First-principles data

compound & space group & theory & formation energy [eV/atom] \\
\hline
TeBrO3F5 & P21/c, monoclinic & r2SCAN+rVV10 & -1.3 \\
Bi2HgNpO8 & Cmmm, orthorhombic & r²SCAN & -1.5 \\